First-principles data

With r2SCAN+U, we obtain for Li5Ni2Fe5O12 (space group P2/m) a net spin moment of 1.0 Bohr magnetons per atom.
With r2SCAN, we obtain for V8Ga (space group R-3) a net spin moment of 0.2 Bohr magnetons per atom.